Simulation summary

At the r²SCAN level, a (11-22)-oriented surface of hexagonal ScAuAl (P-62c, hexagonal) (outermost layer half a layer of Au, subsurface Au and Sc) shows an electron work function of 3.75 eV.

At the HSE06 level, the (011) surface of C13H14Cl2N2Pb (P21/m) (ending in Cl over PbH, H, C, CH, H, NCl, C2N and CH, from the bulk band edges) shows an ionization energy of 6.79 eV.

According to r²SCAN, a (001)-oriented surface of tetragonal Sm9Ga4 (I4/m, tetragonal) (outermost layer Sm9Ga4, subsurface Sm9Ga4) has a mean tensile surface stress (τ11 + τ22)/2 of 1.2 N/m.

At the r²SCAN level, the (011) surface of LaGe5 (Immm) (ending in half a plane of La over Ge) shows an electron work function of 2.84 eV.

According to r2SCAN+rVV10 with HSE06 band edges, a H interstitial defect in tetragonal ordered Mg0.5Cd0.5Se (P-4m2, tetragonal) has a transition level ε(+1/-1) measured from the VBM of 1.71 eV and a transition level ε(+1/-1) measured down from the CBM of 0.79 eV.

At the DD-RSH-CAM level, a Ti interstitial in monoclinic Pb2Ti3O8 (C2/m, monoclinic) shows a transition level ε(+4/+3) measured from the VBM of 2.10 eV and a transition level ε(+4/+3) measured down from the CBM of 1.57 eV.

At the HSE06 level, a missing N atom in orthorhombic Ba2VN3 (Cmce, orthorhombic) (Wyck. 8f, x/a = 0, y/b = 0.1, z/c = 0.37) (remark: further charges may be stable) shows a transition level ε(+2/+1) measured from the VBM of 0.90 eV, a transition level ε(+2/+1) measured down from the CBM of 1.50 eV, a transition level ε(+1/0) measured from the VBM of 2.38 eV and a transition level ε(+1/0) measured down from the CBM of 0.02 eV.

At the r2SCAN with HSE06 band edges level, a N substitutional on O in hexagonal CuAuGa2O4 (P-6m2, hexagonal) (Wyck. 2h, x/a = 1/3, y/b = 2/3, z/c = 0.32, growth limit with the lowest defect E_f) shows a formation energy (charge 0, Fermi level at VBM) of 3.48 eV and a formation energy (charge -1, Fermi level at VBM) of 3.61 eV.